Computed values

| Compound | Case | Theory | Barrier ZPE correction (referenced to the adsorbed initial state) [eV] | ΔE_ZPE of the transition state vs. separated reactants [eV] | ΔZPE for reactant adsorption [eV] | ΔE_ZPE (separated reactants → separated products) [eV] |
|---|---|---|---|---|---|---|
| Si(111), with one H on each top Si atom | etch step (*Si)3SiH + NF2(g) → (*Si)3Si• + NHF2(g) (NF2• taking H), 1.15 nm² cell | r2SCAN+rVV10 | -0.05 | -0.04 | 0.02 | 0.15 |
| Ge(100)-(2×1), with one F on each dimer atom | etch step (*Ge)2(*GeF)GeF + H2O(g) → (*Ge)2(*GeF)Ge(OH) + HF(g) (H2O replacing F), 1.28 nm² cell | r2SCAN+rVV10 | -0.01 | 0.07 | 0.08 | -0.02 |